First-principles data

r²SCAN predicts that the Ga2PdTb (001) surface [Cmcm] (Ga termination above TbPd) has a surface energy per unit area of 1.4 J/m².

r²SCAN gives the HfGd2O5 (100) surface [Cmcm] (HfGd2O5 termination above HfGd2O5) a surface energy per unit area of 0.9 J/m².

r²SCAN gives the Ag2Ca (001) surface [Imma] (Ca termination above 2 Ag) a surface energy per unit area of 0.9 J/m².

r²SCAN predicts that the α-divanadium carbide (111) surface (V termination above V and V) has a surface energy per unit area of 3.0 J/m².

r²SCAN predicts that the cesium sulfamate (001) surface [P2_1/c] (a half layer of H termination above HO) has a surface energy per unit area of 0.1 J/m².

r²SCAN predicts that the CaSr8Ba4 (0001) surface [R-3m] (a half layer of Ca termination above Sr) has a surface energy per unit area of 0.5 J/m².

r2SCAN+rVV10 predicts that the (010) surface of MgCdTe2 [Cm] (ending in MgCdTe2 over MgCdTe2) has a surface energy per unit area of 0.4 J/m².

r2SCAN+rVV10 gives the InBa2SbSe5 (010) surface [Cmc2_1] (Se termination above Se) a surface energy per unit area of 0.6 J/m².

r²SCAN gives the In5Sr3 (010) surface [Cmcm] (2 Sr termination above 2 In) a surface energy per unit area of 0.5 J/m².

r²SCAN predicts that the (010) surface of B [Pnnm] (ending in B (out of 3 B) over 2 B (out of 3 B), 2 B, 2 B, 2 B, 2 B, 3 B, 3 B and 2 B) has a surface energy per unit area of 3.1 J/m².

r2SCAN+rVV10 gives the ScY2La3Te6 (001) surface [C2/m] (a half layer of Sc termination above Te) a surface energy per unit area of 0.9 J/m².

r²SCAN gives the hafnium (10-10) surface [P6_3/mmc] (Hf termination above 2 Hf) a surface energy per unit area of 1.9 J/m².